Computed values

| compound | space group | system | method | remark | result |
|---|---|---|---|---|---|
| Fe2Y3B2N3 | No. 139 | spins ferromagnetic | MS1 | doubtful: it includes the strain energy of another functional's geometry | ΔEf -1.19 eV/atom |
| BeMnSe2 | No. 115 | spins up-up-down | DFT (r2SCAN) | - | calculated bandgap energy 1.69 eV |
| CdZn2Sr3Ba3Ge3 | No. 44 | - | r2SCAN50+SOC | - | V/N 31.8 Å^3/atom |
| PtZn7 | Fm-3m | - | SCAN | - | calculated bandgap energy 0.00 eV |
| C5H5Br2N | No. 29 | at 6 GPa | evGW0@r2SCAN | - | calculated bandgap energy 4.52 eV |
| GaAlAu4Y6 | No. 65 | - | DFT (r2SCAN) | - | mean density of states in a window of roughly ±0.4 eV centred on EF 0.527 states/eV per atom; ΔE relative to the I4/mmm configuration -2.405 meV atom⁻¹ |
| Ga5PtSc3 | No. 189 | - | SCAN+rVV10 | - | V/N 17.0 Å^3/atom |
| Ti2TeSe | P-6m2 | on the lattice of Zr2TeSe | DFT-PBEsol | - | calculated bandgap energy 0.00 eV |
| full-Heusler SnNi2Hf | - | - | DFT (LDA) | - | B0 185 GPa |
| Be2Cd3SSe4 | No. 160 | - | DFT (r2SCAN) | - | average electron effective mass 0.17 m_e |
| stannite SnCdCu2Te4 | - | +1.5% uniaxial strain along [100] | DFT (r2SCAN) | - | strain-induced change in total energy 0.726 meV atom⁻¹; σ (uniaxial, tension positive) 0.541 GPa |
| Na2VS2F | C2/m | +2.25% shear strain between [010] and [100] | DFT-PBEsol | - | calculated bandgap energy 0.00 eV |
| CClN | Pmmn | - | HSE06+D3 | - | average electron effective mass 0.74 m_e |
| Zn6AgSc | No. 123 | - | DFT-PBEsol | - | mean density of states in a window of roughly ±0.2 eV centred on EF 0.284 states/eV per atom |
| W2SSe3 | Imm2 | - | r2SCAN+D3(BJ) | - | V/N 19.9 Å^3/atom |
| AlN | No. 225 | +1.5% uniaxial strain along [001], other dimensions held | DFT (LDA) | - | average electron effective mass 0.40 m_e |
| Pt2SnSTe4Se | No. 8 | +4.5% shear strain between [001] and [010] | HISS | - | mean density of states in a window of roughly ±0.2 eV centred on EF 0.075 states/eV per atom |
| ordered Mg0.5Zn0.5Se | No. 187 | +1% uniaxial strain along [0001] | PBEsol+D3(BJ) | - | V/N 22.5 Å^3/atom |
| WNb2VSe8 | No. 25 | - | r2SCAN+D3(BJ) | - | ΔEf -0.85 eV/atom |
| CdPb5Se6 | No. 164 | at 2 GPa | DFT-PBEsol | - | calculated bandgap energy 0.17 eV |
| SrCaCu2O4 | I4/mmm | - | AM05 | doubtful: it includes the strain energy of another functional's geometry | ΔEf -1.76 eV/atom |
| Cu3AgGa5 | I-4m2 | - | PET-OMAD-S (machine-learned potential) | - | frequency of the lowest Γ-point optical mode (negative values denote imaginary frequencies) 56.82 cm^-1 |
| Co4Pd4Si3Ge | No. 107 | on the lattice of Pd4Pt4Si3Ge | hybrid DFT (HSE06) | - | net magnetization 0.44 μ_B/atom |
| C5H7F2N5 | No. 62 | - | HSE06+D3 | - | ρ 1.693 g cm⁻³; average nearest-neighbour interatomic distance 1.150 Å; length of lattice vector a 13.11 Å; lattice parameter b 6.196 Å; c lattice constant 8.460 Å; first-shell ⟨d⟩ at the F site 1.350 Å |
| ordered Sn0.3125Ge0.25Si0.4375 | No. 6 | - | N12 | doubtful: it includes the strain energy of another functional's geometry | ΔEf 0.17 eV/atom |
| AlSF | No. 2 | - | PET-MAD-S 1.6+D3(BJ) (machine-learned potential) | - | Voigt–Reuss–Hill shear modulus 19.75 GPa; modulus of elasticity (Hill average) 48.87 GPa; VRH Poisson's ratio 0.238 |
| Sn4Ni6Pd | No. 156 | - | PET-OMat-S (machine-learned potential) | - | ΔEf -0.17 eV/atom |
| PtV2Nb2 | No. 6 | Pm order with 52% unlike pairs | revTPSS | doubtful: it includes the strain energy of another functional's geometry | ΔEf -0.19 eV/atom |
| Zr3Si2GeN8 | No. 8 | at 10 GPa | DFT (r2SCAN) | - | V/N 10.6 Å^3/atom |
| ScVO3 | Pnma | +1% uniaxial strain along [010], other dimensions held | DFT (r2SCAN) | - | net magnetization 0.40 μ_B/atom |
| Si2HCl5 | P21/c | +2.4% uniaxial strain along [001] | rVV10 | doubtful | average electron effective mass 1.96 m_e |
| C2H3AuClN | No. 11 | at 1.5 GPa | r2SCAN+D3(BJ) | - | length of lattice vector a 3.704 Å; lattice parameter b 5.974 Å; c lattice constant 9.052 Å; ρ 4.537 g cm⁻³; average nearest-neighbour interatomic distance 1.357 Å; minimum first-shell coordination distance d_min of Cl 2.283 Å |